Computed values

AlB2-type ZrB2; DFT (PBEsol); bulk modulus: 251 GPa; vs measured: bulk modulus = 218 GPa
TaCoAl2 (I-4m2, #119); MACE-MPA-0 (machine-learned potential); bulk modulus: 166 GPa
Ba2SrHf3O9 (P4/mmm, #123); MACE-MPA-0 (machine-learned potential); bulk modulus: 161 GPa
L12 MnPt3 (Pm-3m); SevenNet-0 (machine-learned potential); bulk modulus: 222 GPa